Calculated properties

[TM] tetragonal iron disilicide: average DOS within approximately ±0.4 eV of the Fermi level = 0.391 states/eV per atom
[SCAN+rVV10] BeHg2ZnSeTe3 (Pm): average electron effective mass = 0.07 m0
[r2SCAN+SOC] ordered ScP₀.₂₅As₀.₂₅Sb₀.₅ (P2/m, monoclinic), tellurium dopant on an arsenic site (Te_As), substitution level 1/4 (remark: doubtful: it includes the strain energy of another functional's geometry): ΔE_sub = 0.40 eV
[DFT-PBEsol] Cu2HgSnTe4 (I-42m), P substituting for Hg, 1 in 4: ΔE_sub = 1.83 eV
[DFT-PBEsol] Tl2Cu2GeTe4 (Fmm2), neutral Ge-on-Tl antisite, 36-atom cell, from the pure elements: ΔEf = 1.02 eV
[DFT-PBEsol] Sc₄SbS₃ (P6₃/mmc, hexagonal), lead dopant on an antimony site (Pb_Sb), substitution level 1/6: average DOS within approximately ±0.4 eV of the Fermi level = 0.520 states/eV per atom
[HSE06+D3(BJ)] NbBr2I2 (Immm), S substituting for Br, 1 in 12: computed largest energy gap near the Fermi level = 1.539 eV, computed electronic gap between occupied and empty levels = 1.539 eV, net spin magnetization integrated over the cell = 1 μB, maximum site-projected spin moment = 0.651 μB
[evGW0@r2SCAN] In₂Ag₄SbAsSe₈ (Cm, monoclinic): computed Eg = 1.92 eV